Computed values

GGA-PBEsol run on orthorhombic Zn2Ca3SrAs4 [Amm2, #38] finished: volume = 28 Å³ per atom
GGA-PBE run on rhombohedral MgSO [R3, #146] finished: density = 2.900 g/cm³, mean distance to the nearest neighbour = 1.873 Å, lattice constant a = 7.742 Å, lattice constant c = 9.578 Å, mean distance from the S site to its first shell of neighbours = 1.741 Å
PET-MAD-S 1.6 (machine-learned potential) run on trigonal Ga3PAs2 [P3m1, #156], +1.5% biaxial strain in the (0001) plane finished: lowest optical phonon at the zone centre (negative if imaginary) = 58.67 cm⁻¹
r2SCAN+D3(BJ) run on monoclinic Sn2Hf2S5Se3 [Pm, #6] (remark: doubtful: the gap is so narrow that the bands may be crossed or inverted) finished: calculated band gap = 0.1 eV
DFT-LDA run on tetragonal FePb2N2 [I4/mmm, #139] finished: net magnetic moment = 0.6 μB per atom
rev-vdW-DF2 run on trigonal Fe2PBr [P3m1, #156] (remark: not the ground state) finished: density of states within about 0.2 eV of the Fermi level = 0.972 states/eV per atom, mean Fermi velocity = 0.788 10⁵ m/s, largest spin moment on one atom = 1.993 μB
RPBE+D3 run on zinc-blende gallium(III) antimonide [F-43m, #216], +2% biaxial strain in the (001) plane, other dimensions held finished: energy relative to the unstrained cell = 7.419 meV/atom, mean in-plane stress, positive in tension = 1.952 GPa
r²SCAN run on monoclinic CuNiSe2S2 [P2/m, #10], +6.75% shear strain between [010] and [100] finished: density of states within about 0.2 eV of the Fermi level = 0.528 states/eV per atom
GGA-PBEsol run on Al2NP [R3m], +3% biaxial strain in the (0001) plane finished: lowest optical phonon at the zone centre (negative if imaginary) = 149.0 cm⁻¹
rigid-ion Morse (force field) run on t-zirconium oxide, +2% uniaxial strain along [001], other dimensions held (remark: doubtful) finished: lowest optical phonon at the zone centre (negative if imaginary) = 408.2 cm⁻¹
r2SCAN+rVV10 run on trigonal GaBNAs [P3m1, #156] finished: formation energy = -0.3 eV per atom
GGA-PBE run on tetragonal TiHfSr2O6 [P4/mmm, #123], +1.5% biaxial strain in the (001) plane finished: energy relative to the unstrained cell = 6.200 meV/atom, mean in-plane stress, positive in tension = 5.095 GPa
r2SCAN+D3(BJ) run on orthorhombic Sb4Se3Te3 [Pmn2_1, #31], -0.5% biaxial strain in the (010) plane (remark: doubtful: the k-points may have missed a band edge, or a crossing of bands) finished: calculated band gap = 0.5 eV [experiment: unstrained Sb2Se1.5Te1.5 (alloy): optical gap 0.09 eV (optical properties)]
PBE0@PBE run on rhombohedral PbGeCl4 [R-3m, #166] finished: calculated band gap = 4.7 eV
LAK run on Sr2PbHf3O9 [P4/mmm], at 4 GPa finished: mean electron effective mass = 0.81 electron masses
GGA-PBEsol run on monoclinic W2ZrTa [P2/m, #10] finished: density of states within about 0.2 eV of the Fermi level = 1.084 states/eV per atom, mean Fermi velocity = 4.419 10⁵ m/s
PBE+D3(BJ) run on trigonal MoWS3Se [P3m1, #156], +1% biaxial strain in the (0001) plane (remark: without LO-TO splitting) finished: highest zone-center phonon frequency = 439 cm⁻¹
DFT-LDA run on bracewellite (HCrO2) finished: net magnetic moment = 0.0 μB per atom
GGA-PBEsol run on trigonal ZnCdS2 [P3m1, #156], +3% biaxial strain in the (0001) plane finished: lattice constant a = 4.050 Å, lattice constant c = 12.75 Å, density = 4.435 g/cm³, mean distance to the nearest neighbour = 2.404 Å, shortest distance from Cd to its first shell of neighbours = 2.500 Å, longest distance from Cd to its first shell of neighbours = 2.520 Å
GGA-PBEsol run on cubic columbium (Nb) [Fm-3m, #225] (remark: doubtful: the cell is unstable against strain in DFT) finished: elastic constant C11 = -26.04 GPa, elastic constant C12 = 276.6 GPa, elastic constant C44 = -63.60 GPa
GFN1-xTB (tight binding) run on monoclinic Ge5Si9 [C2, #5], +1.6% biaxial strain in the (001) plane finished: energy relative to the unstrained cell = 4.969 meV/atom, mean in-plane stress, positive in tension = 2.137 GPa
GGA-PBE run on monoclinic GeS2O6 [P2_1/c, #14] finished: volume = 14 Å³ per atom
GGA-PBEsol run on purple plague (gold dialuminide), +1% uniaxial strain along [111], other dimensions held finished: density of states within about 0.2 eV of the Fermi level = 0.306 states/eV per atom, mean Fermi velocity = 10.86 10⁵ m/s, energy relative to the unstrained cell = 1.072 meV/atom, uniaxial stress, positive in tension = 1.869 GPa
MACE-MPA-0+D3(BJ) (machine-learned potential) run on rhombohedral AlGa2InO6 [R3, #146] finished: volume = 10 Å³ per atom
PBE+D3(BJ) run on orthorhombic stannic sulfide (SnS2) [Imma, #74] finished: volume = 23 Å³ per atom
GGA-PBE run on cubic CdCa3 [Fm-3m, #225] (remark: without LO-TO splitting) finished: highest zone-center phonon frequency = 177 cm⁻¹
PBE+D3 run on trigonal AlIn3Sb4 [P3m1, #156] finished: volume = 34 Å³ per atom
r²SCAN run on monoclinic ZnCd5S6 [C2/m, #12] finished: density = 5.701 g/cm³, mean distance to the nearest neighbour = 2.585 Å, lattice constant a = 19.88 Å, lattice constant b = 3.840 Å, lattice constant c = 6.622 Å, β of the conventional cell = 109.1 °
HSE run on monoclinic Ti2Sc2O7 [C2/m, #12] finished: calculated smallest direct gap = 5.456 eV
PET-OMat-S (machine-learned potential) run on YScInN3 [Cmmm] finished: formation energy = -1.1 eV per atom
GGA-PBEsol run on tetragonal silicon(IV) oxide (SiO2) [I4/mmm, #139] finished: calculated band gap = 5.4 eV [experiment: SiO2 (phase not stated): band gap 8.6 eV (bulk)]
PBE0 run on orthorhombic TaGaCd2P4 [Pmm2, #25], on the lattice of Cd2GaTaAs4 finished: calculated smallest direct gap = 1.704 eV